1. orthorhombic IrWO5 (Amm2, no. 38): MACE-MPA-0 (machine-learned potential) VRH shear modulus G 54.46 GPa, VRH Young's modulus 146.7 GPa, ν_VRH 0.347, longitudinal sound velocity vl (polycrystalline) 5.416 km/s, shear sound speed (polycrystalline) 2.624 km/s, Debye characteristic temperature from elastic data 367.1 K
2. monoclinic KO3Cl (P21/m): PBEsol+D3 ΔHf -1.03 eV per atom [measured: formation enthalpy = -93.5 kcal/mol (monoclinic, 298 K)]